Simulation summary

We ran r2SCAN meta-GGA on L21 MnCo2As and found that its magnetization M is 1.50 Bohr magnetons per atom.
We ran optB86b-vdW on InAsS (#156) and found that its magnetization M is 0.00 Bohr magnetons per atom.
We ran r2SCAN meta-GGA on LaTi3TaN5 (#59) and found that its magnetization M is 0.00 Bohr magnetons per atom.
When DyCuO2 (P63/mmc) is calculated with r2SCAN meta-GGA (remark: 4f moments left out), the magnetization M is 0.00 Bohr magnetons per atom.